First-principles data

Compound & Space group & Case & Method & Energy of formation [eV] \\
\hline
GeSi5N8 & Pm & neutral N vacancy (site 2 of 8), 28-atom cell, from the pure elements & SevenNet-0 (machine-learned potential) & 4.03 \\
CsRbSnCl6 & F-43m & neutral Sn vacancy, 36-site supercell, all Δμ = 0 relative to the elemental phases & DFT (PBEsol) & 7.64 \\